First-principles data

[HSE06 on r2SCAN geometries] a-In–Ga–Zn–O with cation ratio In:Ga:Zn = 4:2:3, Zn atom (bonded to 4 O at 1.89 to 2.05 Å), quenched structure 3, no defects (remark: such values missed their lab check; a learned potential made the glass): C_Q(⁶⁷Zn) = -20.0 MHz
[HSE06 on r2SCAN geometries] amorphous In-Ga-Zn oxide (In:Ga:Zn = 1:1:4), Zn atom (bonded to 4 O at 1.91 to 2.00 Å), defect-free, quenched sample 1 (remark: such values missed their lab check; a learned potential made the glass): C_Q(⁶⁷Zn) = -14.4 MHz
[HSE06 on r2SCAN geometries] amorphous InGaZnO4 of low density (4.75 g/cm³), Zn atom (bonded to 4 O at 1.87 to 2.10 Å), defect-free, quenched sample 2 (remark: such values missed their lab check; a learned potential made the glass): C_Q(⁶⁷Zn) = 20.1 MHz
[HSE06 on r2SCAN geometries] amorphous In-Zn-O with In:Zn = 1:3, Zn atom (bonded to 4 O; 2.95 Å from the defect) at an O vacancy holding one H (charge -1; as H on metal; the missing O was bonded to 4 Zn; nearest metals Zn at 1.3 Å, Zn at 1.7 Å, Zn at 1.7 Å, Zn at 2.8 Å and In at 3.3 Å) (remark: such values missed their lab check; a learned potential made the glass; it may ionize in a larger cell; metals trap two of the electrons, and in HSE06 such forms are almost never as stable as charge +1; includes a lasting rearrangement of the glass; the sign means little, as η is near 1): C_Q(⁶⁷Zn) = -10.6 MHz